Simulation summary

Within r²SCAN+rVV10, ordered Ta2.5Nb0.5CAs (Amm2) (remark: doubtful) is found to have a D(E) averaged from about 0.2 eV below to about 0.2 eV above EF of 0.448 states/eV per atom. Y2WMoGe2C (Cm) was studied in MGGAC (remark: doubtful: the average over energy may be far from the value at the Fermi level itself, and can even change the other way), where its D(E) averaged from about 0.2 eV below to about 0.2 eV above EF equals 0.255 states/eV per atom. Within DFT-HSE06, Sr2HfPt4Ga3 (P-4m2) is found to have a D(E) averaged from about 0.2 eV below to about 0.2 eV above EF of 0.380 states/eV per atom. Within r²SCAN+rVV10, GaB2N2Sb (Fmm2) is found to have a D(E) averaged from about 0.2 eV below to about 0.2 eV above EF of 0.181 states/eV per atom. NiLiAs (F-43m) was studied in WC, where its D(E) averaged from about 0.2 eV below to about 0.2 eV above EF equals 0.575 states/eV per atom and its Fermi velocity averaged over the Fermi surface equals 6.436 10⁵ m/s. Within BLYP, Pd2BiTe (P-6m2) (under uniaxial strain of -1.2% in the [1-100] direction) is found to have a D(E) averaged from about 0.2 eV below to about 0.2 eV above EF of 0.499 states/eV per atom and a Fermi velocity averaged over the Fermi surface of 5.963 10⁵ m/s. TaW4Cr4 (I4/mmm) was studied in DFT-r2SCAN, where its D(E) averaged from about 0.2 eV below to about 0.2 eV above EF equals 0.494 states/eV per atom. Within LAK, PdNi2Si4 (R-3m) is found to have a D(E) averaged from about 0.2 eV below to about 0.2 eV above EF of 0.254 states/eV per atom. Within BEEF-vdW, Co3Si (P6_3/mmc) (uniaxially strained by +3% along [0001], zero transverse strain) is found to have a D(E) averaged from about 0.2 eV below to about 0.2 eV above EF of 1.213 states/eV per atom, an E(ε) − E(0) of 12.47 meV/atom and a uniaxial stress (tension positive) of 12.48 GPa. Within DFT-r2SCAN, Cu2SiTe3 (Imm2) is found to have a D(E) averaged from about 0.2 eV below to about 0.2 eV above EF of 0.116 states/eV per atom, a VRH shear modulus G of 27.69 GPa, a Young's modulus (Voigt–Reuss–Hill average) of 71.74 GPa, a Poisson's ratio (Hill) of 0.295, an isotropic aggregate VP of 4.081 km s⁻¹ and a transverse elastic wave velocity in the polycrystal of 2.200 km s⁻¹. Ti2Pd3NiGe3 (Amm2) (-0.75% biaxial strain in the (001) plane) was studied in DFT-PBEsol, where its D(E) averaged from about 0.2 eV below to about 0.2 eV above EF equals 0.940 states/eV per atom, its E(ε) − E(0) equals 1.497 meV/atom and its average in-plane stress (tensile positive) equals -1.868 GPa. Sr2NiAuAl4 (Amm2) (-3% equibiaxial strain in (001)) was studied in DFT-PBEsol, where its D(E) averaged from about 0.2 eV below to about 0.2 eV above EF equals 0.481 states/eV per atom and its average in-plane stress (tensile positive) equals -4.970 GPa.